First-principles data

We ran r2SCAN ΔSCF on r2SCAN+rVV10 geometries on a surface Al atom (bonded to 3 O, and to Ru of the adsorbate; 0.5 Å above the adsorbate-free surface's top heavy atom) beside intact adsorbed Ru(EtCp)2 on bare α-Al2O3 (0001) substrate (adsorption density 0.73 nm⁻²) (remark: its lab check passed, but had no case like this; its calibration, in a metal, may not carry over) and found that its core-level Al 2p3/2 binding energy (from the vacuum level of the adsorbate-free surface, calibrated to one measured line) is 78.28 eV.

When a surface Al atom (bonded to 6 Ni and 4 Al, and to O of the adsorbate; 0.1 Å above the adsorbate-free surface's top heavy atom; one of 2 alike) beside adsorbed atomic O on bare (110) face of NiAl (adsorption density 1.08 nm⁻²) is calculated with r2SCAN ΔSCF on r2SCAN+rVV10 geometries (remark: its lab check passed, but had no case like this; its calibration, in a metal, may not carry over), the core-level Al 2p3/2 binding energy (from the Fermi level, calibrated to one measured line) is 72.74 eV.

When a surface Al atom (bonded to 3 N, and to C of the adsorbate; level with the adsorbate-free surface's top heavy atom; one of 2 alike) beside intact adsorbed RuCp2 on bare (10-10) face of AlN (adsorption density 1.08 nm⁻²) is calculated with HSE06 ΔSCF on r2SCAN+rVV10 geometries (remark: its lab check passed, but had no case like this; partly dissociated, with a bond stretched by over 18%; its calibration, in a metal, may not carry over), the core-level Al 2p3/2 binding energy (from the vacuum level of the adsorbate-free surface, calibrated to one measured line) is 77.84 eV.

When an Al atom (in C3H8AlO2; bonded to 2 O, and to 2 O of the surface) of the adsorbed product of the step O-AlMe(OiPr)* + H2O → O-Al(OH)(OiPr)* + CH4 (earlier: AlMe2(OiPr) monomer binds at O-H and loses Me as CH4) on α-cristobalite SiO2(101) surface with 4.9 single silanol groups per nm² (adsorption density 0.61 nm⁻²) is calculated with HSE06 ΔSCF on r2SCAN+rVV10 geometries (remark: its lab check passed, but had no case like this; its calibration, in a metal, may not carry over; the product may have lower forms), the core-level Al 2p3/2 binding energy (from the vacuum level of the adsorbate-free surface, calibrated to one measured line) is 79.90 eV.